Calculated properties

[r2SCAN] Ba₄Ga₂O₇ [#14]: calculated density = 5.85 g/cm^3, energy above the lowest-energy combination of other phases = -41 meV per atom, crystal binding energy relative to isolated atoms = 5.25 eV atom⁻¹
[r2SCAN] LiMgAlSi₃As₆ [#4]: calculated density = 3.68 g/cm^3, crystal binding energy relative to isolated atoms = 3.55 eV atom⁻¹
[r2SCAN+rVV10] V₁₈Te₁₇ [#187]: calculated density = 6.40 g/cm^3, energy above the lowest-energy combination of other phases = 79 meV per atom, crystal binding energy relative to isolated atoms = 4.29 eV atom⁻¹
[r2SCAN] GdNiSn₂ [#62]: calculated density = 8.58 g/cm^3, energy above the lowest-energy combination of other phases = -24 meV per atom, crystal binding energy relative to isolated atoms = 4.38 eV atom⁻¹, density of states at the Fermi level = 0.37 per eV per atom
[r2SCAN] Sr₂Th₃Ge₃C [#193]: calculated density = 7.79 g/cm^3, crystal binding energy relative to isolated atoms = 5.20 eV atom⁻¹, density of states at the Fermi level = 0.06 per eV per atom
[r2SCAN] Hf7Ta2N9 [Fm-3m]: calculated density = 14.12 g/cm^3, energy above the lowest-energy combination of other phases = 107 meV per atom, crystal binding energy relative to isolated atoms = 7.48 eV atom⁻¹, density of states at the Fermi level = 0.32 per eV per atom
[r2SCAN] Sc2ZrN [P63/mmc]: calculated density = 4.55 g/cm^3, energy above the lowest-energy combination of other phases = 75 meV per atom, crystal binding energy relative to isolated atoms = 5.67 eV atom⁻¹, density of states at the Fermi level = 0.54 per eV per atom
[r2SCAN] Sc₂MnCo₃ [#166]: calculated density = 6.18 g/cm^3, energy above the lowest-energy combination of other phases = 7 meV per atom, crystal binding energy relative to isolated atoms = 4.52 eV atom⁻¹, density of states at the Fermi level = 0.68 per eV per atom
[r2SCAN] Co₃Ru₃In₂Al₄ [#123]: calculated density = 8.33 g/cm^3, energy above the lowest-energy combination of other phases = 118 meV per atom, crystal binding energy relative to isolated atoms = 4.72 eV atom⁻¹, density of states at the Fermi level = 0.31 per eV per atom
[r2SCAN+rVV10] ScZr₅ZnSb [#5]: calculated density = 6.44 g/cm^3, energy above the lowest-energy combination of other phases = 83 meV per atom, crystal binding energy relative to isolated atoms = 5.16 eV atom⁻¹, density of states at the Fermi level = 0.91 per eV per atom
[r2SCAN] L12 Ti₃Al [#221]: calculated density = 4.27 g/cm^3, density of states at the Fermi level = 0.949 per eV per atom [lab value: Ti3Al (P63/mmc): density 4.2 g/cm³]
[r2SCAN] TaNiRh [Ama2]: calculated density = 13.49 g/cm^3, crystal binding energy relative to isolated atoms = 6.45 eV atom⁻¹, density of states at the Fermi level = 0.447 per eV per atom
[r2SCAN] NiCuSb₂ [#51]: calculated density = 8.32 g/cm^3, energy above the lowest-energy combination of other phases = 41 meV per atom, crystal binding energy relative to isolated atoms = 3.51 eV atom⁻¹, density of states at the Fermi level = 0.49 per eV per atom
[r2SCAN+rVV10] BP [#136]: calculated density = 2.83 g/cm^3, energy above the lowest-energy combination of other phases = 157 meV per atom, crystal binding energy relative to isolated atoms = 5.26 eV atom⁻¹ [lab value: BP (F-43m): cohesive energy 5.04 eV per atom (heats of formation); BP (zincblende, F-43m): density 2.91 g/cm³]
[r2SCAN+rVV10] Ca₂GeS₃ [#164]: calculated density = 3.14 g/cm^3, energy above the lowest-energy combination of other phases = 101 meV per atom, crystal binding energy relative to isolated atoms = 4.62 eV atom⁻¹
[r2SCAN+rVV10] Sr₃TaF₁₁ [#14]: calculated density = 5.21 g/cm^3, energy above the lowest-energy combination of other phases = 22 meV per atom, crystal binding energy relative to isolated atoms = 5.58 eV atom⁻¹
[r2SCAN] CeMn26Co27 [Pm-3m]: calculated density = 8.26 g/cm^3, energy above the lowest-energy combination of other phases = 72 meV per atom, crystal binding energy relative to isolated atoms = 4.11 eV atom⁻¹, density of states at the Fermi level = 0.70 per eV per atom
[r2SCAN+rVV10] RbY₂₁Ni₁₄Si₁₄Cl₁₄ [#147]: calculated density = 4.06 g/cm^3, energy above the lowest-energy combination of other phases = -41 meV per atom, crystal binding energy relative to isolated atoms = 5.28 eV atom⁻¹, density of states at the Fermi level = 0.27 per eV per atom
[r2SCAN] LiSbO₃ [#52]: calculated density = 5.42 g/cm^3, energy above the lowest-energy combination of other phases = -51 meV per atom, crystal binding energy relative to isolated atoms = 4.38 eV atom⁻¹
[r2SCAN] Ni₉Zn₂Ga₆Al [#1]: calculated density = 8.62 g/cm^3, energy above the lowest-energy combination of other phases = 21 meV per atom, crystal binding energy relative to isolated atoms = 4.01 eV atom⁻¹, density of states at the Fermi level = 0.44 per eV per atom
[revTPSS] ReIr2Al4 [I41/amd]: calculated density = 11.77 g/cm^3, density of states at the Fermi level = 0.27 per eV per atom
[r2SCAN] Hf₂Zr₂NbC₄N [#12]: calculated density = 9.41 g/cm^3, energy above the lowest-energy combination of other phases = 4 meV per atom, crystal binding energy relative to isolated atoms = 7.76 eV atom⁻¹, density of states at the Fermi level = 0.23 per eV per atom
[r2SCAN+rVV10] Sr₆Bi₂Mg₂Te₅ [#166]: calculated density = 5.11 g/cm^3, energy above the lowest-energy combination of other phases = 1 meV per atom, crystal binding energy relative to isolated atoms = 3.79 eV atom⁻¹
[r2SCAN] CoRh4Ge2 [P4/mmm]: calculated density = 10.32 g/cm^3, energy above the lowest-energy combination of other phases = 36 meV per atom, crystal binding energy relative to isolated atoms = 5.26 eV atom⁻¹, density of states at the Fermi level = 0.41 per eV per atom